compound & system & method & remark & phonon frequency at 50% thermal conductivity accumulation [THz] & MFP below which phonons contribute 50% of the lattice thermal conductivity [nm] \\
\hline
zinc blende SiC & interstitial N (N_i), charge 0, 1 unpaired e⁻, defect conc. 1E20/cm³, temp. 300 K, BTE-RTA & HSE06 (partly with r2SCAN force constants) + T-matrix and Boltzmann transport & the same calculation in r2SCAN missed its lab check; leaves out scattering by the defect's spin or reorientation; may not be converged in the phonon mesh; from a small supercell, whose images affect the defect strongly & 2.6 & 2100 \\
zinc blende AlAs & As-site O (O_As), RTA at 300 K, 1×10²⁰ cm⁻³ defects in the +1 charge state, O displaced from the lattice site on relaxation, without phonon–carrier scattering & HSE06 (partly with r2SCAN force constants) + T-matrix and Boltzmann transport & the same calculation in r2SCAN missed its lab check on dopants that give free carriers; the defect's scattering is probably a little low & 1.5 & 370 \\